DFT results

| Compound | System | Method | Remark | Energy change on moving the solute from a substitutional site in bulk Ir to the segregation site [eV] |
|---|---|---|---|---|
| Cu at the Σ5 (210)[001] symmetric tilt grain boundary in fcc Ir | substituting for Ir 3.7 Å from the boundary plane, one solute atom per 0.83 nm² | r2SCAN | this method missed its lab check | -0.21 |